Computed values

formula; symmetry; case; method; doped-site bond distance d_avg, averaged over the 10 nearest neighbours [Å]; ΔV_atom/V_atom [%]
CsI3; Pnma; Ba substituting for Cs, 25% Ba; DFT (PBE); 3.820; -2.137